Computed values

Calculations on orthorhombic Y4HfZrP6 (#65) with GGA-PBEsol (remark: doubtful: it relaxed to a cell whose proportions differ from the given one's by over 8%) yield a cell volume per atom of 20.3 Å³ per atom.